Simulation summary

crystal & symmetry & system & method & remark & result \\
\hline
Cu$_{2}$CoPtAl$_{4}$ & #65 & - & MACE-MPA-0 (machine-learned potential) & doubtful: it relaxed to a cell whose proportions differ from the given one's by over 8% & VRH shear modulus G 47.82 GPa; VRH-averaged elastic modulus E 130.2 GPa; ν (Hill average) 0.361; v$_{L}$ (polycrystal) 5.314 km s⁻¹; polycrystalline shear wave velocity 2.480 km s⁻¹; Debye temperature Θ$_{D}$ from the average sound velocity 353.0 K \\
stannous oxide (SnO) & #31 & biaxially strained by -0.5% in the (010) plane & PBE+D3(BJ) & - & maximum first-shell bond length around oxygen 2.168 angstrom; (010) out-of-plane strain 0.220 % \\
ordered Sn$_{0.2}$Si$_{0.8}$ & #8 & biaxially strained by -1.2% in the (001) plane & MACE-MPA-0 (machine-learned potential) & - & energy relative to the unstrained structure 3.108 meV per atom; ⟨σ$_{∥}$⟩ (tension positive) -1.775 GPa \\
ordered Li$_{0.75}$Na$_{0.25}$ & #225 & - & PBEsol & - & bulk elastic modulus 12 GPa \\
La$_{2}$YTaO$_{7}$ & #65 & under 5 GPa pressure & SCAN & - & average volume per atom 14 Å^3/atom \\
Rb$_{2}$Ni$_{2}$Ge$_{2}$O$_{7}$ & #162 & - & PBE+U & - & lattice constant a 5.312 angstrom; c 6.896 angstrom \\
In4Se3S & P3m1 & - & HSE06@PBE & - & theoretical band gap 1.2 eV \\
Ag$_{2}$CoVO$_{4}$ & #13 & - & PBE+U & - & formation energy from the elements -1.4 eV atom⁻¹ \\
BiMnO3 & P4mm & - & LDA & doubtful: it includes the strain energy of another functional's geometry & formation energy from the elements -1.6 eV atom⁻¹ \\
inverse perovskite La$_{3}$InN & - & biaxially strained by -1% in the (001) plane & optB88-vdW & - & min. optical phonon freq. at Γ (imag. as negative) 77.58 cm-1 \\
MnCoO$_{2}$ & #141 & - & PBE & - & theoretical band gap 0.0 eV \\
Ba$_{2}$CdTeS$_{6}$ & #87 & under 4.5 GPa pressure & PBEsol & - & theoretical band gap 0.0 eV \\
AlGa2P3 & P3m1 & - & r2SCAN & - & average volume per atom 20 Å^3/atom \\
BaTi$_{2}$Sb$_{2}$S & #123 & - & LDA & - & net magnetic moment μ 0.0 μB per atom \\
InAlS3 & P63/mmc & -1% uniaxial strain along [11-20] & PBEsol & - & c 15.22 angstrom; volumetric mass density 3.882 g/cm3; nearest-neighbor distance averaged over all atoms 2.412 angstrom; shortest bond length from S to its first coordination sphere 2.267 angstrom; maximum first-shell bond length around sulfur 2.658 angstrom; mean strain normal to the load axis 0.372 % \\
PdCo$_{7}$ & #69 & - & vdW-DF-cx & - & formation energy from the elements 0.1 eV atom⁻¹ \\
SnReSe$_{4}$ & #10 & - & LDA & doubtful & net magnetic moment μ 0.1 μB per atom \\
HfSnS$_{2}$Se$_{2}$ & #156 & biaxially strained by +2% in the (0001) plane & rev-vdW-DF2 & - & lattice constant a 3.788 angstrom; c 11.97 angstrom; volumetric mass density 5.795 g/cm3; nearest-neighbor distance averaged over all atoms 2.654 angstrom; shortest bond length from Se to its first coordination sphere 2.683 angstrom; maximum first-shell bond length around selenium 2.686 angstrom \\
Pb$_{3}$Si$_{3}$N$_{8}$ & #146 & - & AM05 & doubtful: the gap is so narrow that the bands may be inverted & hole effective mass (harmonic mean over directions) 1.355 m_0 \\
Ga6PAs5 & Cm & -0.75% biaxial strain in the (001) plane & PBE & - & m$_{e}$* 0.03 m_0 \\
TiCo & #221 & - & PBEsol & - & mean carrier speed at the Fermi energy 3.278 10⁵ m/s; spin polarization near E$_{F}$ 9.75 %; maximum site-projected spin moment 0.693 μ_B \\
rubidium fluorosilicate (Rb$_{2}$SiF$_{6}$) & #225 & ε_[111] = -0.5%, uniaxial & HSE06@PBE & - & theoretical E$_{g}$ (direct) 9.583 eV \\
tungsten trisulphide (WS$_{3}$) & #113 & - & PET-OMat-S (machine-learned potential) & doubtful: it includes the strain energy of another functional's geometry & formation energy from the elements -0.2 eV atom⁻¹ \\
Ca$_{2}$LaFeO$_{6}$ & #148 & at the lattice parameters of Sr$_{2}$LaFeO$_{6}$ & PBE & - & maximum site-projected spin moment 2.380 μ_B \\